Within r²SCAN, a Ga atom (neighbours O at 1.78, 1.89 and 1.92 Å; nearest metal Ga at 2.97 Å; 1.65 Å from the defect) with the most spin in its sphere at an O vacancy (charge +1; the missing O was bonded to 4 Ga; nearest metals Ga at 1.7 Å, Ga at 2.1 Å, Ga at 2.2 Å, Ga at 2.3 Å and Ga at 3.3 Å) in a-Ga₂O₃ (remark: not checked against measurements; a learned potential made the glass; this method's Ga and In couplings were 30 to 70% too small in two measured radicals; the isotropic part lacks core polarization; this form is never the stable one in HSE06) is found to have a Ga-69 isotropic HFCC of 2731 MHz, a principal hyperfine parameter Aii(⁶⁹Ga), smallest by absolute value of 2654 MHz, an intermediate-magnitude principal component of the gallium-69 hyperfine interaction of 2655 MHz and a principal ⁶⁹Ga hyperfine coupling constant of largest magnitude of 2883 MHz.
Within LAK on r2SCAN geometries, a Ga atom (neighbours O at 1.82, 1.84, 1.87 and 1.88 Å; nearest metal Ga at 3.08 Å; 4.75 Å from the defect) at an O vacancy (charge +1; the missing O was bonded to 1 Ga and 2 Zn; nearest metals Ga at 1.9 Å, Zn at 2.3 Å, Zn at 2.3 Å, Zn at 3.1 Å and In at 3.7 Å) in low-density a-InGaZnO₄ (ρ = 5.24 g/cm³) (remark: not checked against measurements; a learned potential made the glass; the isotropic part lacks core polarization; this form is never the stable one in HSE06) is found to have a Ga-69 isotropic HFCC of 107 MHz, a principal hyperfine parameter Aii(⁶⁹Ga), smallest by absolute value of 102 MHz, an intermediate-magnitude principal component of the gallium-69 hyperfine interaction of 102 MHz and a principal ⁶⁹Ga hyperfine coupling constant of largest magnitude of 116 MHz.
A Ga atom (neighbours O at 1.85, 1.86 and 1.90 Å; H at 1.62 Å; nearest metal Ga at 2.83 Å; 1.62 Å from the defect) at an O vacancy holding one H (charge 0; as H on metal; the missing O was bonded to 2 Ga and 1 Zn; nearest metals Ga at 1.8 Å, Ga at 1.9 Å, Zn at 2.6 Å, Ga at 3.5 Å and Zn at 3.6 Å) in amorphous mixed oxide of indium, gallium and zinc in the atomic proportions 1:3:2 was studied in LAK on r2SCAN geometries (remark: not checked against measurements; a learned potential made the glass; the isotropic part lacks core polarization; this form is never the stable one in HSE06), where its Ga-69 isotropic HFCC equals 876 MHz, its principal hyperfine parameter Aii(⁶⁹Ga), smallest by absolute value equals 848 MHz, its intermediate-magnitude principal component of the gallium-69 hyperfine interaction equals 849 MHz and its principal ⁶⁹Ga hyperfine coupling constant of largest magnitude equals 930 MHz.
Within HSE06 on r2SCAN geometries, a Ga atom (neighbours O at 1.84, 1.89, 1.95, 2.01 and 2.02 Å; nearest metal Ga at 2.81 Å; 4.15 Å from the defect) at an O vacancy (charge +1; the missing O was bonded to 2 Ga and 2 Zn; nearest metals Ga at 1.8 Å, Zn at 2.0 Å, Zn at 2.2 Å, Ga at 2.3 Å and Ga at 3.2 Å) in amorphous Ga-Zn oxide (Ga:Zn = 5:1) (remark: not checked against measurements; a learned potential made the glass; this method's Ga and In couplings were 30 to 70% too small in two measured radicals; the isotropic part lacks core polarization; this form is never the stable one in HSE06) is found to have a Ga-69 isotropic HFCC of 90.0 MHz, a principal hyperfine parameter Aii(⁶⁹Ga), smallest by absolute value of 87.0 MHz, an intermediate-magnitude principal component of the gallium-69 hyperfine interaction of 87.0 MHz and a principal ⁶⁹Ga hyperfine coupling constant of largest magnitude of 98.0 MHz.
Within LAK on r2SCAN geometries, a Ga atom (neighbours O at 1.84, 1.84, 1.85 and 1.87 Å; nearest metal Ga at 3.18 Å; 3.1 Å from the defect) at interstitial H (charge 0; as H on metal; nearest metals Zn at 1.7 Å, Zn at 2.0 Å, Ga at 3.0 Å, Ga at 3.1 Å and Ga at 3.1 Å) in amorphous Ga-Zn-O with Ga:Zn = 1:1 (remark: a learned potential made the glass; the isotropic part lacks core polarization; this form is never the stable one in HSE06) is found to have a Ga-69 isotropic HFCC of -15.5 MHz, a principal hyperfine parameter Aii(⁶⁹Ga), smallest by absolute value of -14.1 MHz, an intermediate-magnitude principal component of the gallium-69 hyperfine interaction of -15.8 MHz and a principal ⁶⁹Ga hyperfine coupling constant of largest magnitude of -16.7 MHz.